Calculated properties

We ran r2SCAN+rVV10 on SiP4H8 (space group P21/c) and found that its average volume per atom is 14.5 Å3/atom.

When VMo3Cr4 (space group Pmmm) is calculated with r2SCAN with spin–orbit coupling, the V orbital moment for magnetization along the c axis is -0.020 Bohr magnetons and the μ_orb of V (spins ∥ a) is -0.020 Bohr magnetons.

We ran r2SCAN+rVV10 on Tl2AgCuSe4 (space group I-4) and found that its EFG tensor eigenvalue Vzz for Ag is -1.22 ×10²¹ V/m², its Ag-site field-gradient asymmetry parameter is 0.00, its EFG tensor eigenvalue Vzz for Cu is 0.71 ×10²¹ V/m², its Cu-site field-gradient asymmetry parameter is 0.00, its magnitude of e²qQ/h at the Cu site is 3.76 MHz and its highest NQR transition frequency for Cu is 1.88 MHz.

We ran DFT-r2SCAN on Ta5GaGe2 (space group I4/mcm) and found that its average volume per atom is 16.5 Å3/atom.

We ran DFT-r2SCAN on Ce2CuS4 (space group P21/m) and found that its EFG tensor eigenvalue Vzz for Cu is 3.68 ×10²¹ V/m², its Cu-site field-gradient asymmetry parameter is 0.85, its magnitude of e²qQ/h at the Cu site is 19.6 MHz and its highest NQR transition frequency for Cu is 10.9 MHz.

When LiTl2NbS4 (space group Fddd) is calculated with r2SCAN+rVV10 shifted to the HSE06 gap, the long-wavelength index of refraction is 2.49, the high-frequency relative permittivity is 6.19, the real refractive index (589 nm) is 2.68, the birefringence Δn at long wavelengths is 0.103, the 589 nm birefringence is 0.135 and the Abbe number is 9.4.

When Li2SeCl6 (space group R-3) is calculated with r2SCAN+rVV10, the density of states effective mass for electrons is 9.5 m_e, the Nc at 300 K is 7.4e+20 per cm³, the CB1–CB2 separation is 0.00 eV, the hole mass is 5.2 m_e, the hole DOS mass mdh is 15 m_e and the effective density of states in the valence band at 300 K is 1.5e+21 per cm³.

We ran DFT-HSE06 on Sr3Pd16O32 (space group P-1) and found that its calculated E_gap is 0.17 eV.

When Mg4Pd2CuAu (space group R-3m) is calculated with DFT-r2SCAN, the reflectivity at 450 nm is 66 %, the reflectivity at 550 nm is 63 %, the reflectivity at 633 nm is 76 % and the reflectivity at 650 nm is 80 %.

We ran r2SCAN+rVV10 on CaMgSbI (space group R-3m) and found that its effective hole mass parallel to the ab plane is 0.62 m_e.

We ran r2SCAN with spin–orbit coupling on Cu2Ga2Te3S (space group C2) and found that its SO split-off energy is 0.39 eV, its valence-band spin-splitting energy is 11 meV, its k-linear spin-splitting coefficient of the valence band is 0.55 eV Å, its energy separation of the spin-split conduction bands is 16 meV and its k-linear conduction-band spin-splitting coefficient is 0.82 eV Å.

When Pt8Zn2Al (space group C2/m) is calculated with DFT-r2SCAN, the N(EF) including spin-orbit coupling is 0.71 per eV per atom and the cohesion energy calculated with SO coupling is 4.77 eV per atom.